Simulation summary

Formula & Symmetry & System & Theory & Remark & Result \\
\hline
ordered In$_{0.6}$Ga$_{0.4}$Sb & C2, #5 & - & PBEsol & - & lattice constant a 14.17 Å; lattice constant b 6.361 Å; lattice constant c 10.03 Å; density 5.656 g/cm³; mean distance to the nearest neighbour 2.703 Å; β of the conventional cell 134.8 ° \\
Cs$_3$OCl & Pnma, #62 & (010) surface, 9.0 Å thick & LDA & doubtful: it includes the strain energy of another functional's geometry & surface energy 0.29 J/m² \\
orthorhombic nickel germanide & Pnma, #62 & - & PBE & - & formation energy -0.31 eV per atom \\
NaSrIn3P4 & P-43m & - & HSE06 & - & calculated widest gap near the Fermi level 0.883 eV; calculated gap between filled and empty levels 0.883 eV \\